| crystal | space group | method | remark | result |
|---|---|---|---|---|
| La2MgNiO6 | R-3 | HSE06 | - | Young's modulus calculated with HSE06 195 GPa; G_HSE06 74 GPa; bulk modulus of elasticity 167.7 GPa |
| FeCo2B(001) | Pnma | r²SCAN | - | surface energy per unit area 2.66 J/m2 |
| TlCu2Se2S | Cmc21 | r²SCAN | - | enthalpy of formation -0.28 eV/atom |
| BeAl2S4(110) | I-42m | r²SCAN | may be polar | surface energy per unit area 1.20 J/m2 |